compound, symmetry, system, method, remark, work function Φ [eV]
Ca-Rh-Al compound CaRh₂Al₂, No. 127, "(100) slab, 3.7 Å thick", WC, -, 3.88
calcium nickel antimonide (CaNi₃Sb₂), No. 12, "(100) slab, 21.3 Å thick", hybrid DFT (HSE06), -, 4.05
silver technetium bromide (Ag₂TcBr₆), -, "Zn_Ag in a sheet, substituted fraction x = 1/8", DFT (r2SCAN), -, 5.94
Ta-Pt compound TaPt₂, No. 139, "(001) slab, 16.8 Å thick", DFT (LDA), -, 5.67
V-Pt compound V₂Pt₃, No. 139, "(110) slab, 7.6 Å thick", hybrid DFT (HSE06), -, 4.92
Co-Ni compound Co₅Ni₂, -, "slab cut parallel to the (001) plane, thickness ≈ 11 Å, indexed as {210} in the underlying cubic cell, Cu substituted for the outermost Co", HISS, "doubtful: the run may have ended in a false, metastable or unconverged electronic or spin state", 4.40
palladium tin selenide (Pd₅SnSe₂), -, "Ni_Pd (10-fold site) in a sheet, substituted fraction x = 1/20", hybrid DFT (HSE06), doubtful, 5.21
Mg-Pd-Au compound MgPd₃Au₃, No. 176, "(101̄0) slab, 12.8 Å thick", DFT-PBEsol, -, 4.86